GeB2Te [I-42d], (100) surface; r2SCAN; ionisation energy 5.13 eV
Cu2B2Se3S [Pmn21]; HSEsol; computed direct band gap 1.87 eV; computed Eg^SOC 1.61 eV; density ρ 5.46 g/cc; energy relative to the most stable decomposition products 39 meV per atom
MoBO3 [R-3c]; r²SCAN+U; V/N 10.2 Å^3/atom
hexagonal HfNbB4 [P6/mmm]; r2SCAN; V/N 9.6 Å^3/atom
monoclinic Cu2PdO3 [C2/c], temperature: 300; Boltzmann equation in r²SCAN+U; average phonon linewidth-to-frequency ratio at 300 K from the Boltzmann transport equation with r2SCAN+U 0.58 %; κC/(κP + κC) at T = 300 K (r2SCAN+U phonon BTE) 0.61 %
tetragonal BaLa2ZnS5 [I4/mcm]; PBEsol; density ρ 5.08 g/cc; energy relative to the most stable decomposition products -20 meV per atom
tetragonal Ti2Re [I4/mmm]; r²SCAN, intrinsic part, bands filled at 300 K (remark: without its moments); r2SCAN spin Hall conductivity with spin polarization parallel to the spin current 19 ħ/e S/cm; spin Hall conductivity (r2SCAN) -90 ħ/e S/cm
orthorhombic Tl3VSe4 [Pnma]; r2SCAN; rigidity modulus 6 GPa; tensile modulus 16 GPa
cubic PaRu3C(110) [Pm-3m]; r²SCAN+rVV10; surface energy 2.35 J m-2
orthorhombic AgAuHg [Ama2]; r²SCAN+rVV10; Drude plasma frequency for E ∥ a 8.95 eV; plasma frequency for light polarized along b 7.86 eV; plasma energy along the c direction 7.36 eV; plasma frequency maximized over polarization directions 8.95 eV
orthorhombic GeIrSe(001) [Pbca]; r²SCAN+rVV10; ionisation energy 5.66 eV
orthorhombic Ge3Te2Se6 [Cccm]; r²SCAN+rVV10, from the optical spectrum; ωp,intra 3.28 eV